[PBEsol] MgCd4S5 (R3m), -2.4% biaxial strain in the (11-20) plane: energy relative to the unstrained structure = 7.592 meV per atom, average in-plane normal stress (+ tensile, − compressive) = -2.059 GPa
[SevenNet-l3i5 (machine-learned potential)] NaRbK₂OI₂ (I4mm) (remark: without LO-TO splitting): highest optical phonon frequency at Γ = 310 cm⁻¹
[PBEsol] V₂O (P-3m1): lowest optical-branch frequency at the BZ center (negative for an imaginary mode) = 98.49 cm⁻¹
[TPSSh] NbPtGa (F-43m): computed electronic band gap = 0.98 eV
[optB88-vdW] Hf₄SbAs₃Bi₄ (I4mm): volume = 25.6 Å³ per atom
[revTPSS] YFeSi (P4/nmm): density of states within about 0.2 eV of the Fermi energy = 0.810 states/eV per atom
[DD-r2SCANH] RaSr₂Se₃ (P-3m1): computed electronic band gap = 3.67 eV
[PBEsol] Ga₂AlIn₂N₅ (R3m): C13 = 89.20 GPa, C33 = 347.5 GPa, C44 = 59.97 GPa, Poisson's ratio (Voigt–Reuss–Hill average) = 0.300, empirically estimated Vickers hardness = 11.33 GPa, speed of sound (longitudinal, polycrystalline) = 6.590 km/s
[r2SCAN] Fe₂Ni₂Tl (R-3m): lowest optical-branch frequency at the BZ center (negative for an imaginary mode) = 133.8 cm⁻¹
[LDA] Si₅Sn (I-4m2): computed E_g (direct) = 0.228 eV
[LDA] gamma-trisilicon tetranitride (Fd-3m), +4.5% uniaxial strain along [111], other dimensions held: computed E_g (direct) = 2.848 eV [measured: unstrained Si3N4 (c (cubic), Fd-3m): band gap 4.8 eV]
[r2SCAN] ZnSnP2 (R3m): unit-cell parameter a = 4.001 Å, length of lattice vector c = 19.60 Å, mass density = 4.512 g/cc, mean nearest-neighbor separation = 2.414 Å, average distance from P to its 4 nearest neighbors = 2.464 Å [measured: ZnSnP2 (chalcopyrite, I-42d): density 4.52 g/cm³ (298 K, X-ray)]
[LDA] Al4NAs2Sb (I-4): lowest optical-branch frequency at the BZ center (negative for an imaginary mode) = 100.5 cm⁻¹
[r2SCAN] Au₂ZnSiS₄ (I-4) (remark: without LO-TO splitting): highest optical phonon frequency at Γ = 479 cm⁻¹
[r2SCAN] Hf₂O (P4₂/mnm): ρ_0λ along c = 14.92 10⁻¹⁶ Ω m²
[HISS] PNO₂F₆ (Cmmm), at 1 GPa: computed E_g (direct) = 6.623 eV